Computed values

* orthorhombic zinc metavanadate (ZnV$_{2}$O$_{6}$) in Amm2: DFT-r2SCAN lattice constant a 5.144 Å, lattice constant b 5.380 Å, lattice constant c 9.646 Å, density 3.275 g/cm³, mean distance to the nearest neighbour 1.746 Å, shortest distance from V to its first shell of neighbours 1.570 Å; vs experiment: ZnV2O6 (C2): density = 4350 kg/m³
* rhombohedral Mg$_{2}$TiNbO$_{6}$ in R3: MACE-MPA-0 (machine-learned potential) elastic constant C44 79.61 GPa, Poisson's ratio (Hill average) 0.301, longitudinal speed of sound in a polycrystal 7.888 km/s, transverse speed of sound in a polycrystal 4.208 km/s, elastic Debye temperature 629.2 K